TASK on r²SCAN geometries run on hexagonal AlN (P63mc) with Sn substituting for 6.25% of the Al atoms (3.0×10²¹ cm⁻³), periodically repeated neutral dopants, lattice constants fixed at the undoped r2SCAN values, no SOC (remark: not checked against measurements; its carriers are neither clearly free nor bound) finished: calculated mean energy of the majority-spin Sn s level in the gap relative to the VBM = 4.18 eV, calculated lower edge of the majority-spin Sn s in-gap level relative to the valence band maximum = 4.02 eV, calculated E_top(Sn s, majority spin, in gap) − E_VBM = 4.38 eV, occupation of the majority-spin Sn s level in the band gap = 99 %, share on Sn of the majority-spin Sn s level in the gap = 31 %